Ca₂Pd₂Ag₃ in C2/m, no. 12 by r²SCAN → average net Bader charge per Ca atom 1.38 e, average net Bader charge per Pd atom -0.98 e, average net Bader charge per Ag atom -0.27 e
NdPtSn in Pnma by r²SCAN → unscreened plasma frequency 3.35 eV, root-mean-square Fermi velocity 4.37 ×10⁵ m/s, interconnect figure of merit ρλ 20.6 ×10⁻¹⁶ Ω m², plasma frequency along the direction where it is lowest 2.65 eV, highest plasma frequency ωp in any direction 4.34 eV, electrical resistivity times electron mean free path (ρ·λ) for transport along the best axis 11.9 ×10⁻¹⁶ Ω m²